Simulation summary

We ran r2SCAN+rVV10 on amorphous Zr76Ta24 oxide (remark: a learned potential made the glass) and found that its Born effective charge averaged over O atoms is -2.56 e, its Born effective charge averaged over Ta atoms is 5.95 e and its Born effective charge averaged over Zr atoms is 5.26 e. When a-Ge15As21Te64 (at.%) is calculated with r2SCAN+rVV10 (remark: a learned potential made the glass), the Born effective charge averaged over As atoms is 0.82 e, the Born effective charge averaged over Ge atoms is 2.17 e and the Born effective charge averaged over Te atoms is -0.75 e.